Calculated properties

crystal & system & functional & remark & E_seg relative to the same defect in bulk WSi₂ (negative = bound) [eV] \\
\hline
diffusion of the pair of substitutional S and a vacancy on Si sites along the (211) twin boundary in C11b WSi2 & - & RPBE & not checked against measurements & -1.25 \\
diffusion of the pair of substitutional Sb and a vacancy on Si sites along the coincidence interface of tetragonal WSi2(110) with Ti-terminated TiN(111) & 4:9 surface unit cells, twist angle 0.2°, in-plane strain in TiN of 1.2% and 0.4% & DFT-PBEsol & the same calculation in r2SCAN missed its lab check; an idealized interface & -1.08 \\
diffusion of the interstitial N along the coincidence interface of tetragonal WSi2(110) with Ta-terminated WC-type TaN(0001) & 4:9 surface unit cells, twist angle 0.2°, in-plane strain in TaN of 3.1% and 2.3% & RPBE & the same calculation in r2SCAN missed its lab check; an idealized interface & -3.96 \\